With GLLB-SC, we obtain for BaSb2O6 (barium antimonate) (P-31m) (in the SrSb2O6 lattice) (remark: doubtful) a hole effective mass (harmonic mean over directions) of 1.799 m_e.
With GW (G0W0@PBE), we obtain for rock-salt SrO (Fm-3m) (at 6 GPa) a calculated VBM–CBM gap of 4.90 eV. Experiment gives SrO (Fm-3m) at ambient pressure a band gap of 5.8 eV.
Calculations on CuIr3 (Pm-3m) with PET-MAD-S 1.6 (machine-learned potential) yield a ΔHf of 0.23 eV per atom.
Calculations on YAlN2 (P3m1) (-1.5% biaxial strain in the (0001) plane) with DFT (PBEsol) yield a polycrystalline longitudinal elastic wave velocity vl of 6.761 km/s, a polycrystalline shear wave velocity of 3.005 km/s and an elastic Debye temperature θD of 419.9 K.